DFT results

Compound & Space group & Functional & Alloy formation enthalpy from the P4/mmm parent compounds V₂MoNi and V₂WNi [meV atom⁻¹] \\
\hline
V4MoWNi2 & Cmmm & RPA@r2SCAN & 4.876 \\